Calculated properties

Calculations on MnFe2Pt2Pd5 (P4/mmm) with r2SCAN meta-GGA yield a formation enthalpy of -0.20 eV atom⁻¹.
Calculations on In5C3N (P63mc) with GGA-PBEsol yield a formation enthalpy of 0.78 eV atom⁻¹.
With GGA-PBEsol, we obtain for MgLa2NbO6 (R-3) a formation enthalpy of -3.15 eV atom⁻¹.
With PET-OMat-S (machine-learned potential), we obtain for Pd3Au2Al (Cmmm) a formation enthalpy of -0.47 eV atom⁻¹.